DFT results

We ran PBEsol on HSE06 geometries on a complex of a P-on-Si substitution and a C-on-N substitution in β-Si₃N₄ in P6₃/m (charge +1, spin 1/2, on the N site with 3 Si at a mean 1.73 Å, about Cs symmetry, nucleus: Si with 3 N at 1.72 to 1.73 Å and 1 C at 1.84 Å, 1.84 Å from the atom with the most spin, mean of 2 alike) and found that its net spin on the atom (in its Voronoi cell) is 0.011 electrons.

When the gas-phase ion-pair formation e⁻ + NiCl2(cod) → NiCl(cod)⁺ + Cl⁻ + e⁻ (cod: 1,5-cyclooctadiene) is calculated with r²SCAN-D4//ωB97X-D3(BJ) (remark: not checked against measurements; a ground state's spin is unsure), the thermochemical threshold energy at 0 K is 6.55 eV.

When the gas-phase dissociative electron attachment e⁻ + GeMe3(OSiMe3) → GeMe3 + OSiMe3⁻ is calculated with ωB97M-V//ωB97X-D3(BJ) (remark: not checked against measurements), the thermochemical threshold energy at 0 K is 1.88 eV.

We ran PBEsol on HSE06 geometries on Si on Ga's site next to a vacancy of Ga in wurtzite GaN in P63mc (charge 0, spin 1, about C1 symmetry, nucleus: Ga with 4 N at 1.93 to 1.95 Å, 3.89 Å from the atom with the most spin) (remark: the ground state is unsure) and found that its quadrupole coupling eQVzz/h of ⁶⁹Ga is 7.59 MHz and its net spin on the atom (in its Voronoi cell) is 0.002 electrons.